Calculated properties

## Na4CuAgCl6 (sodium copper silver chloride) in Cmmm
DFT-PBEsol results
elastic Debye temperature: 252.7 K

## ordered MgSe0.25Te0.75 in R3m, Br_Se defect, 1 in every 4 substituted
PBE0-1/3 results
computed gap between filled and empty levels: 0.000 eV

## La2RuN3 (lanthanum ruthenium nitride) in Immm, C_N defect (next to 2 Ru), 1 in every 15 substituted
DFT-r2SCAN results
substitution energy: 1.75 eV

## Sr2Ag2Ge, (010) film, about 12 Å thick (on the ordered crystal's own axes), with Cd for the outermost Ag
DFT-HSE06 results
work function: 2.95 eV

## Fe-Pt-Pd-Ni compound Fe2PtPdNi2 in P4/mmm
PBEsol+SOC results
net moment: 1.24 μB per atom

## Ba-Zn-Ga compound Ba8ZnGa2 in C2/m, (010) surface, 8.6 Å thick layer
DFT-r2SCAN results
density of states within about 0.2 eV of the Fermi level: 1.307 states/eV per atom

## Rb4MnBr6 (rubidium manganese bromide) in R-3c
DFT-HSE06 results
computed widest gap near the Fermi level: 4.483 eV
computed gap between filled and empty levels: 4.483 eV
largest spin moment on one atom: 4.578 μB

## NiAl8 in I4/mmm, neutral Ni-on-Al antisite (next to 11 Al and 1 Ni), 27-atom cell
DFT-r2SCAN results
density of states within about 0.4 eV of the Fermi level: 0.417 states/eV per atom